Calculated properties

At the r²SCAN level, Na2ZnCl4 (space group Pnma) shows an upper limit of the phonon spectrum of 329 cm-1, an ωLO,max at Γ of 329 cm-1, a phonon band center of 153 cm-1, a Debye temperature from the mean lattice vibrational frequency of 293 K, a largest frequency gap in the phonon band structure of 32 cm-1 and a zero-point energy correction of 28.4 meV per atom. At the HSE06 level, electrons in NdTeCl (space group P4/nmm) shows a Seebeck coefficient at 300 K and a carrier concentration of 1e+18 cm⁻³ of -372 μV K⁻¹, a Seebeck coefficient at 300 K and a carrier concentration of 1e+19 cm⁻³ of -185 μV K⁻¹ and a Seebeck coefficient at 300 K and a carrier concentration of 1e+20 cm⁻³ of -54 μV K⁻¹. At the r2SCAN+U level, YVO₃ (space group P6₃cm, #185) (absolute temperature 600 K) shows a 50% thermal conductivity accumulation frequency at 100 nm grain size of 86 cm-1 and a 90% thermal conductivity accumulation frequency at 100 nm grain size of 193 cm-1. At the PBEsol+U level, Ag₅Co₂F₁₂ (space group C2/m, #12) shows a position of the strongest infrared absorption band of 557 cm-1, an IR intensity of the most intense mode of 1065 km/mol, a total IR intensity of 4276 km/mol and a highest longitudinal-optic (LO) polar mode frequency of 603 cm-1. According to r2SCAN+rVV10 and r2SCAN, ordered Ga₀.₅Al₀.₅Sb (space group I-42d, #122) has a highest electromechanical coupling k² in the thickness-shear mode of 0.4 %, a max. e31,f (clamped film) of 0.15 C m⁻² and an energy-harvesting figure of merit FOM_max of 0.2 GPa. According to r²SCAN, YAl₇N₈ (space group Cm, #8) has a phonon contribution to the Helmholtz free energy (T = 50 K) of 91 meV per atom, a phonon contribution to the Helmholtz free energy (T = 100 K) of 90 meV per atom, a phonon contribution to the Helmholtz free energy (T = 200 K) of 86 meV per atom, a phonon contribution to the Helmholtz free energy (T = 298 K) of 77 meV per atom, a phonon contribution to the Helmholtz free energy (T = 600 K) of 18 meV per atom and a phonon contribution to the Helmholtz free energy (T = 1000 K) of -113 meV per atom. According to r2SCAN with spin–orbit coupling, p-type conduction in CaIn₂S₄ (space group Cccm, #66) has a Seebeck coefficient at 900 K and a carrier concentration of 1e+18 cm⁻³ of 737 μV K⁻¹, a Seebeck coefficient at 900 K and a carrier concentration of 1e+19 cm⁻³ of 539 μV K⁻¹, a Seebeck coefficient at 900 K and a carrier concentration of 1e+20 cm⁻³ of 342 μV K⁻¹ and a Seebeck coefficient at 900 K and a carrier concentration of 1e+21 cm⁻³ of 159 μV K⁻¹. According to r2SCAN+rVV10 and r2SCAN, La3Au3Bi4 (space group I-43d) has an average energy of the polar longitudinal-optic modes of 13 meV. At the r²SCAN level, Rh₂UO₆ (space group P4₂/mnm, #136) (remark: without LO-TO splitting) shows a highest phonon wavenumber at q = 0 (without LO–TO splitting) of 728 cm-1. At the r2SCAN and r2SCAN+rVV10 level, Au3NbTe2Se2 (space group Cmm2) (remark: signs depend on the cell's orientation) shows a linear electrooptic coefficient r42 (electronic only) of 1.76 pm/V, a linear electrooptic coefficient r23 (electronic only) of 1.68 pm/V, a linear electrooptic coefficient r13 (electronic only) of -0.01 pm/V, a linear electrooptic coefficient r33 (electronic only) of -1.49 pm/V and a linear electrooptic coefficient r51 (electronic only) of -0.01 pm/V. According to r²SCAN, AlSbO₄ (space group Cmmm, #65) has a highest longitudinal-optic (LO) polar mode frequency of 842 cm-1. At the r2SCAN with spin–orbit coupling level, conduction-band electrons in Sr₂WO₅ (space group C2/c, #15) shows a maximum power factor per unit relaxation time (PF/τ) for Seebeck magnitudes ≥ 100 μV/K at 300 K of 5.2 ×10¹⁰ W/(m K² s). According to r2SCAN+rVV10, TaCl₄ (space group C2/m, #12) (absolute temperature 300 K) has an intragranular κ_lat along the a axis (grain size 100 nm) of 0.61 W/m-K, an intragrain lattice thermal conductivity along b for a grain size of 100 nm of 6.5 W/m-K and a lattice thermal conductivity κL of an individual 100 nm crystallite along the c axis of 0.64 W/m-K. At the r²SCAN level, ordered Ge₀.₇₅Si₀.₂₅O₂ (space group P3₂21, #154) (absolute temperature 300 K) shows a median phonon group velocity (heat-carrying modes, minimum-κ direction) of 1.9 km s⁻¹ and a τ_median of heat carriers along the axis of smallest κ of 20 ps. At the r²SCAN level, RbOH (space group Cmc2₁, #36) shows a phonon contribution to the Helmholtz free energy (T = 50 K) of 123 meV per atom, a phonon contribution to the Helmholtz free energy (T = 100 K) of 119 meV per atom, a phonon contribution to the Helmholtz free energy (T = 200 K) of 102 meV per atom, a phonon contribution to the Helmholtz free energy (T = 298 K) of 77 meV per atom, a phonon contribution to the Helmholtz free energy (T = 600 K) of -33 meV per atom and a phonon contribution to the Helmholtz free energy (T = 1000 K) of -228 meV per atom. According to r²SCAN, sanguite (KCuCl₃) has a K phonon band center of 104 cm-1, a Cu phonon band center of 151 cm-1 and a Cl phonon band center of 161 cm-1. At the r²SCAN level, YSb₅O₁₂ (space group R-3m, #166) shows a phonon contribution to the Helmholtz free energy (T = 50 K) of 68 meV per atom, a phonon contribution to the Helmholtz free energy (T = 100 K) of 66 meV per atom, a phonon contribution to the Helmholtz free energy (T = 200 K) of 56 meV per atom, a phonon contribution to the Helmholtz free energy (T = 298 K) of 38 meV per atom, a phonon contribution to the Helmholtz free energy (T = 600 K) of -51 meV per atom and a phonon contribution to the Helmholtz free energy (T = 1000 K) of -224 meV per atom. According to r²SCAN, Fe₃VSe₄ (space group P-4, #81) (absolute temperature 600 K) has an intragranular κ_lat along the a axis (grain size 100 nm) of 1.6 W/m-K, an intragrain lattice thermal conductivity along b for a grain size of 100 nm of 1.6 W/m-K and a lattice thermal conductivity κL of an individual 100 nm crystallite along the c axis of 1.7 W/m-K. At the r2SCAN+U level, CuMnO₃ (space group P-1, #2) (remark: without LO-TO splitting) shows a highest phonon wavenumber at q = 0 (without LO–TO splitting) of 690 cm-1. According to r²SCAN, Rb3K5H8 (space group R-3m) has a mean on-site interatomic force constant (IFC) for Rb of 28 N/m, a mean on-site interatomic force constant (IFC) for K of 25 N/m and a mean on-site interatomic force constant (IFC) for H of 21 N/m. At the r2SCAN with spin–orbit coupling level, CdGa4As4S (space group R3m) (remark: The undoped crystal's own electrons and holes change the coefficient by 10 μV/K or more up to 10¹⁸ per cm³ at 900 K, and the second set's often at heavier doping and lower temperature too. Those values hang on the gap, and on giving electrons and holes the same relaxation time. r2SCAN usually makes a gap too narrow. HSE06 gives these bands a gap of 1.17 eV) shows a thermoelectric power of the undoped crystal at 600 K of -514 μV K⁻¹ and a thermoelectric power of the undoped crystal at 900 K of -366 μV K⁻¹. At the HSE06 with spin–orbit coupling level, electrons in AuSbF6 (space group Fm-3m) shows a Seebeck coefficient at 600 K and a carrier concentration of 1e+18 cm⁻³ of -495 μV K⁻¹, a Seebeck coefficient at 600 K and a carrier concentration of 1e+19 cm⁻³ of -299 μV K⁻¹ and a Seebeck coefficient at 600 K and a carrier concentration of 1e+20 cm⁻³ of -124 μV K⁻¹. At the r2SCAN with spin–orbit coupling level, YBi₂O₄F (space group P4/mmm, #123) shows an intrinsic carrier concentration at 900 K of 5.8e+15 cm⁻³. At the HSE06 with spin–orbit coupling level, conduction-band electrons in gamma-Bi₂Sn₂O₇ shows a Seebeck coefficient at 600 K and a carrier concentration of 1e+18 cm⁻³ of -500 μV K⁻¹, a Seebeck coefficient at 600 K and a carrier concentration of 1e+19 cm⁻³ of -306 μV K⁻¹, a Seebeck coefficient at 600 K and a carrier concentration of 1e+20 cm⁻³ of -145 μV K⁻¹ and a Seebeck coefficient at 600 K and a carrier concentration of 1e+21 cm⁻³ of -98 μV K⁻¹.